Computed values

| Compound | Symmetry | System | Functional | Remark | Largest single-atom fractional contribution to the mode kinetic energy among the 3 C neighbors 2.12 Å away from the Mg of the defect | 2nd highest kinetic energy distribution (KED) fraction among the 3 carbon atoms 2.12 Å from the defect's magnesium | Fraction of the mode's kinetic energy on a nearby Si atom (larger contribution of 2 such atoms) | KE(defect Mg)/KE(mode) | Kinetic energy fraction of the mode localised on the 3rd largest contributor of the 3 C neighbours at 2.12 Å from the defect Mg | Normalised kinetic energy distribution (KED) weight of the Si atom contributing less to the mode out of 2 nearby |
|---|---|---|---|---|---|---|---|---|---|---|
| 4H-carborundum | P63mc, no. 186 | Ti atom occupying a Si lattice site adjacent to a Mg atom occupying a Si lattice site, 4H polytype, charge 0, C1 symmetry, local vibrational mode: the 3rd highest of 4, mostly of atoms other than the defect's Mg, in a phonon gap | r2SCAN meta-GGA | the ground state's spin is unsure | 0.40 | 0.12 | 0.07 | 0.04 | 0.04 | 0.02 |